Simulation summary

HSE06-D3(BJ)//r²SCAN+rVV10 gives the etch step ClF3(g) → ClF (near the surface, with no covalent bond to it) + F (on 1 As) + F (on 1 In) (ClF3 breaking its Cl-F bond) on clean In0.5Ga0.5As(110) surface (1.46 nm² surface cell) (remark: a lower product lies off this path; its k-points omit Γ, so the gap may be too wide; the alloy is an ordered stand-in) a computed gap of the thin slab with its surface states (with the products adsorbed) of 1.97 eV. HSE06-D3(BJ)//r²SCAN+rVV10 predicts that the etch step (*Br)(*O)2ZnBr → the surface without it + ZnBr2(g) (ZnBr2 leaving; once the site has reacted with 2 HBr) on clean amorphous InGaZnO4 surface (at the Zn that starts bonded to O at 1.92, O at 2.03, Br at 2.33 and Br at 2.63 Å, whose 1.92 Å bond breaks, whose 2.03 Å bond breaks, 1.16 nm² cell) (remark: one patch of a glass that a learned potential made) has a computed gap of the thin slab with its surface states (before the step) of 2.82 eV, a highest occupied level of the slab (before the step, relative to vacuum) of -7.74 eV and a lowest unoccupied level of the slab (before the step, relative to vacuum) of -4.92 eV. HSE06-D3(BJ)//r²SCAN+rVV10 gives the etch step (*O)SiF3 + H(g) → *O• + SiHF3(g) (H• breaking the last Si-O back bond, from the Si side; once the site has reacted with 1 HF) on α-quartz SiO2(0001) surface with 9.7 F atoms/nm² (1.44 nm² surface cell) (remark: its electronic state is in doubt; one edge is a state of the slab's back) a computed gap of the thin slab with its surface states (at the transition state) of 0.87 eV. HSE06-D3(BJ)//r²SCAN+rVV10 gives the etch step (*N)2(*NH)SiF + HF(g) + H2O(g) → (*N)2SiF2···*NH2 + H2O(g) (HF adding across the Si-N back bond (to *NH), with H2O as the proton's relay) on a-Si3N4 with coverages of 4.3 nm⁻² for F and 4.3 nm⁻² for NH (initial d(Si–F) = 1.59 Å and d(Si–N) = 1.69, 1.80, 1.84 Å at the reacting Si, cell area 1.16 nm²) (remark: one patch of a glass that a learned potential made; one site of one small amorphous model; the surface is metastable, as it has a lower form) a computed gap of the thin slab with its surface states (before the step) of 4.97 eV, a highest occupied level of the slab (before the step, relative to vacuum) of -6.93 eV and a lowest unoccupied level of the slab (before the step, relative to vacuum) of -1.96 eV. HSE06-D3(BJ)//r²SCAN+rVV10 gives the etch step (*Ge)GeBr3 + HBr(g) → *GeH + GeBr4(g) (HBr breaking the last Ge-Ge back bond; once the site has reacted with 2 Br2) on Ge(100)-(2×1), with one Br on each dimer atom (1.28 nm² cell) (remark: includes the strain of a crowded layer; its k-points omit Γ, so the gap may be too wide) a computed gap of the thin slab with its surface states (before the step) of 1.46 eV, a highest occupied level of the slab (before the step, relative to vacuum) of -6.50 eV and a lowest unoccupied level of the slab (before the step, relative to vacuum) of -5.04 eV. HSE06-D3(BJ)//r²SCAN+rVV10 gives the etch step Cl2(g) → Cl (held as an anion, near the surface but with no covalent bond to it) + Cl (on the site's own Si and its neighbour Si), with the surface's Si-Si parted (the first reaction of Cl2 near the Si-Ge back bond of (*Ge)(*Si)(*SiCl)SiCl; Ge in place of one of the site's Si neighbours) on (100) silicon with a 2×1 dimer reconstruction and every dimer atom singly Cl-terminated (1.18 nm² surface cell) (remark: its k-points omit Γ, so the gap may be too wide) a computed gap of the thin slab with its surface states (before the step) of 1.95 eV, a highest occupied level of the slab (before the step, relative to vacuum) of -6.48 eV, a lowest unoccupied level of the slab (before the step, relative to vacuum) of -4.53 eV, a computed gap of the thin slab with its surface states (at the transition state) of 1.71 eV and a computed gap of the thin slab with its surface states (with the products adsorbed) of 1.20 eV. HSE06-D3(BJ)//r²SCAN+rVV10 gives the etch step F2(g) → F (on a further Ge) + F (on the site's neighbour Ge and a further Si), with the surface's Ge-Si parted (the first reaction of F2 near the Ge-Ge back bond of (*Ge)(*Si)(*SiF)GeF) on (100)-oriented Si0.5Ge0.5 with a 2×1 surface whose dimer atoms each carry one F (near the site: one Ge that starts bonded to Si at 2.37, Ge at 2.43, Ge at 2.45 and Ge at 2.45 Å, 1.22 nm² cell) (remark: its k-points omit Γ, so the gap may be too wide; one random arrangement of the alloy) a computed gap of the thin slab with its surface states (before the step) of 1.83 eV, a highest occupied level of the slab (before the step, relative to vacuum) of -7.37 eV, a lowest unoccupied level of the slab (before the step, relative to vacuum) of -5.54 eV and a computed gap of the thin slab with its surface states (with the products adsorbed) of 1.46 eV. HSE06-D3(BJ)//r²SCAN+rVV10 predicts that the etch step (*C)2SiF2 + HF(g) + H2O(g) → (*C)SiF3 + *CH + H2O(g) (HF breaking the Si-C back bond, with H2O as the proton's relay; once the site has reacted with 1 HF) on SiC (4H polytype, (0001) surface, each top Si singly H-terminated) (0.98 nm² surface cell) (remark: on the hexagonally stacked one of this polytype's two terraces; other bonds change too) has a computed gap of the thin slab with its surface states (after the step, with any gaseous product gone) of 3.43 eV, a highest occupied level of the slab (after the step, with any gaseous product gone, relative to vacuum) of -6.86 eV and a lowest unoccupied level of the slab (after the step, with any gaseous product gone, relative to vacuum) of -3.43 eV. HSE06-D3(BJ)//r²SCAN+rVV10 predicts that the reaction H2(g) + CH3* → H* + CH4(g) (exchange with a surface group; the molecule's H atom bonds to the surface group's C atom, and the rest of the molecule stays on the surface) at a surface Ga atom on GaP(110), otherwise clean (H adsorbed on a neighboring P atom, simulation cell of 1.25 nm²) (remark: its k-points omit Γ, so the gap may be too wide) has a computed gap of the thin slab with its surface states (before the step) of 2.38 eV, a highest occupied level of the slab (before the step, relative to vacuum) of -5.88 eV, a lowest unoccupied level of the slab (before the step, relative to vacuum) of -3.50 eV, a computed gap of the thin slab with its surface states (at the transition state) of 2.45 eV, a computed gap of the thin slab with its surface states (after the step, with any gaseous product gone) of 2.41 eV and a highest occupied level of the slab (after the step, with any gaseous product gone, relative to vacuum) of -5.99 eV. HSE06-D3(BJ)//r²SCAN+rVV10 gives the reaction O-H* + Zr(OMe)4 → O-Zr(OMe)3* + MeOH (first ligand exchange) on hydroxylated α-Al2O3(0001), with 15.3 bridging OH per nm² (1.37 nm² cell) a computed gap of the thin slab with its surface states (before the step) of 5.65 eV, a highest occupied level of the slab (before the step, relative to vacuum) of -6.32 eV, a lowest unoccupied level of the slab (before the step, relative to vacuum) of -0.67 eV, a computed gap of the thin slab with its surface states (at the transition state) of 5.59 eV, a computed gap of the thin slab with its surface states (after the step, with any gaseous product gone) of 5.82 eV and a highest occupied level of the slab (after the step, with any gaseous product gone, relative to vacuum) of -6.76 eV. HSE06-D3(BJ)//r²SCAN+rVV10 gives a neutral Sb atom on Si's site in H-saturated Si(001)-(2×1) with in-plane strain εxx = εyy = +1.5% (2.44 nm² supercell) (remark: its electronic state is in doubt; its k-points omit Γ, so the gap may be too wide) a computed gap of the thin slab with its surface states (with Sb in the top atomic layer) of 0.13 eV, a highest occupied level of the slab (with Sb in the top atomic layer, relative to vacuum) of -3.47 eV, a lowest unoccupied level of the slab (with Sb in the top atomic layer, relative to vacuum) of -3.35 eV, a computed gap of the thin slab with its surface states (with Sb in the second atomic layer) of 0.13 eV, a highest occupied level of the slab (with Sb in the second atomic layer, relative to vacuum) of -3.59 eV and a lowest unoccupied level of the slab (with Sb in the second atomic layer, relative to vacuum) of -3.46 eV. HSE06-D3(BJ)//r²SCAN+rVV10 predicts that the etch step (*F)(*O)2(*OH)GaF2 → the surface without it + GaF3(g) (GaF3 leaving; once the site has reacted with 3 HF) on clean (010)-oriented β-Ga2O3 surface (1.37 nm² surface cell) (remark: the surface is metastable, as it has a lower form) has a computed gap of the thin slab with its surface states (before the step) of 3.08 eV, a highest occupied level of the slab (before the step, relative to vacuum) of -7.49 eV and a lowest unoccupied level of the slab (before the step, relative to vacuum) of -4.41 eV. HSE06-D3(BJ)//r²SCAN+rVV10 predicts that the etch step F2(g) → 2 F (near the surface, with no covalent bond to it), with none of the surface's bonds parted, where those two aren't free atoms, but lie 2.0 Å apart as the molecule's anion (the first reaction of F2 near the C-C back bond of (*C)3CH) on H-terminated diamond(111), one H per top-layer C atom (0.88 nm² surface cell) (remark: its k-points omit Γ, so the gap may be too wide) has a computed gap of the thin slab with its surface states (before the step) of 3.75 eV, a highest occupied level of the slab (before the step, relative to vacuum) of -4.41 eV and a lowest unoccupied level of the slab (before the step, relative to vacuum) of -0.66 eV. HSE06-D3(BJ)//r²SCAN+rVV10 gives the reaction AlMe2Cl → AlMeCl* + Me* (dissociative adsorption) on clean monoclinic HfO2(-111) (1.31 nm² supercell) (remark: other bonds change too) a computed gap of the thin slab with its surface states (at the transition state) of 4.59 eV and a computed gap of the thin slab with its surface states (with the products adsorbed) of 4.25 eV. HSE06-D3(BJ)//r²SCAN+rVV10 gives the etch step Cl2(g) → Cl (on 1 O and 2 Zr) + Cl (on 1 Zr) (Cl2 breaking its Cl-Cl bond) on bare monoclinic ZrO2(001) (1.07 nm² cell) (remark: the molecule's bond ends only stretched, and its full parting wasn't followed; the surface is metastable, as it has a lower form) a computed gap of the thin slab with its surface states (with the products adsorbed) of 4.48 eV. HSE06-D3(BJ)//r²SCAN+rVV10 gives the etch step *Al + *NH + HF(g) + HF(g) → *Al-F + *NH-H + HF(g) (HF splitting its H-F bond over Al and NH, with a second HF as the proton's relay) on (10-10) face of AlN with one F adsorbed on each topmost Al site and one H on each topmost N site (0.93 nm² surface cell) (remark: the saddle covers only a later part of the step) a computed gap of the thin slab with its surface states (at the transition state) of 5.98 eV. HSE06-D3(BJ)//r²SCAN+rVV10 gives the etch step *OH + *OH → *O + H2O(g) (H2O forming from OH and a neighbouring OH; once the site has reacted with 2 HBr) on adsorbate-free rutile SnO2(110) (1.29 nm² surface cell) (remark: sensitive to the slab's thickness) a computed gap of the thin slab with its surface states (at the transition state) of 1.69 eV, a computed gap of the thin slab with its surface states (after the step, with any gaseous product gone) of 1.63 eV, a highest occupied level of the slab (after the step, with any gaseous product gone, relative to vacuum) of -7.92 eV and a lowest unoccupied level of the slab (after the step, with any gaseous product gone, relative to vacuum) of -6.29 eV. HSE06-D3(BJ)//r²SCAN+rVV10 gives the etch step *Zn + *OH + HCl(g) + H2O(g) → *Zn-Cl + H2O(g) + H2O(g) (HCl turning OH into H2O, with H2O as the proton's relay) on hydroxylated wurtzite ZnO(0001), with 5.6 bridging OH per nm² (1.08 nm² cell) (remark: the polar slab has an unscreened field) a computed gap of the thin slab with its surface states (before the step) of 2.83 eV, a highest occupied level of the slab (before the step, relative to vacuum) of -5.01 eV and a lowest unoccupied level of the slab (before the step, relative to vacuum) of -2.18 eV. HSE06-D3(BJ)//r²SCAN+rVV10 gives the reaction AlCl3 → AlCl2* + Cl* (dissociative adsorption) on clean anatase TiO2(101) (1.16 nm² supercell) a computed gap of the thin slab with its surface states (before the step) of 4.04 eV, a highest occupied level of the slab (before the step, relative to vacuum) of -8.58 eV, a lowest unoccupied level of the slab (before the step, relative to vacuum) of -4.55 eV and a computed gap of the thin slab with its surface states (with the products adsorbed) of 2.98 eV. r²SCAN+rVV10 gives a neutral N atom on C's site in H-covered diamond(111) (0.88 nm² supercell) (remark: a carrier lies partly on the slab's underside; a state is metallic, and so sensitive to the k-mesh; includes a rearrangement of the surface; its k-points omit Γ, so the gap may be too wide) a computed gap of the thin slab with its surface states (with N in the eighth atomic layer) of 0.00 eV.